1. GdO(OH) [Pmn21]: DFT (r2SCAN) net spin moment 0.00 Bohr magnetons per atom
2. Sr8YNi [Cmcm]: DFT (r2SCAN) net spin moment 0.03 Bohr magnetons per atom
3. ordered Rb₀.₂Li₀.₈F [I4₁/amd]: r2SCAN0 net spin moment 0.00 Bohr magnetons per atom
4. In3AlN4 [P21]: DFT (r2SCAN) net spin moment 0.00 Bohr magnetons per atom